Calculated properties

According to transition-state theory on ωB97M-V//r²SCAN+rVV10, the reaction O-H* + RuCpEt(CO)2 → O-Ru(C5H5)(CO)2* + C2H6 (RuCpEt(CO)2 = dicarbonyl(cyclopentadienyl)(ethyl)ruthenium) at a full inhibitor layer of (dimethylamino)trimethylsilane (bound by SiMe3(NMe2) + H* → SiC3H9* + C2H7N; 2.8 per nm²), less one molecule per cell, on OH-terminated amorphous SiO₂ (4.1 OH nm⁻²) (10 Pa gas pressure, 1.45 nm² cell) (remark: not checked against measurements; a spectator ligand has slipped on or left its metal; one patch of a glass that a learned potential made; the slab has a lower form; with estimated vibrations) has a log10(r_net / s⁻¹) per site at 150 °C, competing reactions neglected of -27.0, a log10(r_net / s⁻¹) per site at 250 °C, competing reactions neglected of -22.0 and a log10(r_net / s⁻¹) per site at 350 °C, competing reactions neglected of -18.7.

According to transition-state theory on optB88-vdW//r²SCAN+rVV10, the reaction O-H* + TiCl4 → O-TiCl3* + HCl on OH-terminated amorphous Al₂O₃ (7.2 OH nm⁻²) (10 Pa gas pressure, 1.11 nm² cell) (remark: r2SCAN+rVV10 missed its lab check on sticking probabilities; one patch of a glass that a learned potential made; other bonds change too; the slab has a lower form; with estimated vibrations) has a log10(r_net / s⁻¹) per site at 150 °C, competing reactions neglected of 4.2, a log10(r_net / s⁻¹) per site at 250 °C, competing reactions neglected of 4.2, a log10(r_net / s⁻¹) per site at 350 °C, competing reactions neglected of 4.1 and a log10(r_net / s⁻¹) per site at 450 °C, competing reactions neglected of 3.9.

According to transition-state theory on rev-vdW-DF2//r²SCAN+rVV10, the reaction [C2H5O]* + Ru(dmbd)(CO)3 → [C2H5O]Ru(dmbd)(CO)2* + CO (Ru(dmbd)(CO)3 = tricarbonyl(2,3-dimethylbutadiene)ruthenium) at a full inhibitor layer of ethanol (bound by EtOH → C2H5O* + ½ H2; 5.7 per nm²) on bare Ru(0001) (1.57 nm² cell, gas at 10 Pa) (remark: not checked against measurements; a spectator ligand has slipped on or left its metal; an unconfirmed saddle; other bonds change too; the separated products may be too high; with estimated vibrations) has a log10(r_net / s⁻¹) per site at 150 °C, competing reactions neglected of -27.1, a log10(r_net / s⁻¹) per site at 250 °C, competing reactions neglected of -22.5 and a log10(r_net / s⁻¹) per site at 350 °C, competing reactions neglected of -19.3.

According to transition-state theory on ωB97M-V//r²SCAN+rVV10, the reaction [C4H8O]* + Ru(dmbd)(CO)3 → [C4H8O]Ru(dmbd)(CO)2* + CO (Ru(dmbd)(CO)3 = tricarbonyl(2,3-dimethylbutadiene)ruthenium) at a full inhibitor layer of butanal (bound by butanal → C4H8O*; 0.9 per nm²) on a-Si₃N₄ with 4.3 NH₂/nm² and 4.3 NH/nm² (10 Pa gas pressure, 1.16 nm² cell) (remark: not checked against measurements; a spectator ligand has slipped on or left its metal; its edge-sharing tetrahedra may be unusually reactive; no saddle was found; one patch of a glass that a learned potential made; the products lie above the transition state; the slab has a lower form; with estimated vibrations) has a log10(r_net / s⁻¹) per site at 150 °C, competing reactions neglected of -20.0, a log10(r_net / s⁻¹) per site at 250 °C, competing reactions neglected of -16.0 and a log10(r_net / s⁻¹) per site at 350 °C, competing reactions neglected of -13.4.

According to transition-state theory on ωB97M-V//r²SCAN+rVV10, the reaction O-H* + HfCl4 → O-HfCl3* + HCl at a full inhibitor layer of ethanol (bound by EtOH + OH* → C2H5O* + H2O; 5.9 per nm²), less one molecule per cell, on OH-terminated amorphous HfO₂ (6.7 OH nm⁻²) (10 Pa gas pressure, 1.19 nm² cell) (remark: not checked against measurements; one patch of a glass that a learned potential made; with estimated vibrations) has a log10(r_net / s⁻¹) per site at 150 °C, competing reactions neglected of -4.9, a log10(r_net / s⁻¹) per site at 250 °C, competing reactions neglected of -4.2 and a log10(r_net / s⁻¹) per site at 350 °C, competing reactions neglected of -3.7.

According to transition-state theory on optB88-vdW//r²SCAN+rVV10, the reaction Si2Cl6 → Si(SiCl3)Cl2* + Cl* at a full inhibitor layer of aniline (bound by aniline → C6H6N* + ½ H2; 2.0 per nm²) on bare W(110) (1.48 nm² cell, gas at 10 Pa) (remark: not checked against measurements; from a constrained structure, not a true saddle; other bonds change too; the product can fall back, so it assumes a further step that takes 1 s; with estimated vibrations) has a log10(r_net / s⁻¹) per site at 250 °C, competing reactions neglected of -1.0, a log10(r_net / s⁻¹) per site at 400 °C, competing reactions neglected of -0.9 and a log10(r_net / s⁻¹) per site at 550 °C, competing reactions neglected of -1.7.